amorphous SiO2 with 4.1 OH per nm², MoCl5 adsorbed on a full inhibitor layer of benzotriazole (bound by benzotriazole + OH* → C6H4N3* + H2O; 2.1 per nm²), less one molecule per cell,, 1.45 nm² cell; rev-vdW-DF2//r2SCAN+rVV10 (remark: not checked against measurements; one patch of a glass that a learned potential made; the reference layer relaxed to a lower form; the slab has a lower form); adsorption energy for molecular (undissociated) adsorption, negative if favorable: -0.84 eV